r2SCAN run on ordered Mg0.5Zn0.5Te0.75Se0.25 (Pm, no. 6) finished: hole mass (harmonic mean over directions) = 0.438 m_e, energy of mixing from MgZnTe2 and MgZnSe2 in the Pm structure = 7.718 meV/atom
PBEsol run on N6 P1 Sb1 Zn4 (Cm, no. 8) finished: hole mass (harmonic mean over directions) = 0.848 m_e, shear modulus (Hill average) = 77.35 GPa, Young's modulus (Hill average) = 200.4 GPa, highest zone-centre vibration of the computed cell = 892.2 cm⁻¹, energy of mixing from Zn2PN3 and Zn2SbN3 in the Cmc21 structure = 19.41 meV/atom, Poisson's ratio (Hill average) = 0.295
PBEsol run on Y2SnTe4 (C2/m) finished: hole mass (harmonic mean over directions) = 0.452 m_e, shear modulus (Hill average) = 16.42 GPa, Young's modulus (Hill average) = 42.16 GPa, Poisson's ratio (Hill average) = 0.284, longitudinal speed of sound in a polycrystal = 3.117 km/s
PBEsol run on Ag1 Bi1 F4 (I4_1md, no. 109) (remark: doubtful) finished: hole mass (harmonic mean over directions) = 3.054 m_e
r2SCAN+D3(BJ)-ATM run on Ca1 Cl1 O1 (C2/m, no. 12), ultrathin sheet, 3-layer-thick film finished: hole mass (harmonic mean over directions) = 1.755 m_e
rVV10 run on Sb3AsSe6 (P21/m), sheet, 1 layer finished: hole mass (harmonic mean over directions) = 1.374 m_e
r2SCAN run on Al1 O4 Sb1 (Pnc2, no. 30) finished: hole mass (harmonic mean over directions) = 2.149 m_e
r2SCAN run on Ca6 S4 Se1 Te1 (C2, no. 5) finished: hole mass (harmonic mean over directions) = 0.514 m_e, shear modulus (Hill average) = 37.57 GPa, Young's modulus (Hill average) = 91.64 GPa, energy of mixing from Ca6SeTe5 and Ca6SeS5 in the C2/m structure = 33.18 meV/atom, Poisson's ratio (Hill average) = 0.220, longitudinal speed of sound in a polycrystal = 5.757 km/s